Cl segregant at the N-terminated Cu(111)/WC-type TaN(0001) coincidence interface, one solute atom per 0.66 nm², matched at 4:3 surface cells, rotated by 30°, TaN strained by -0.6% and -0.6% | r2SCAN (remark: not checked against measurements; an idealized interface, with no sites tried inside the TaN; the fracture surfaces are metastable; the host has moments that may be an artifact) | fracture-surface segregation energy of a solute in Cu, from a bulk substitutional site to the Cu fracture surface, negative if bound: -3.81 eV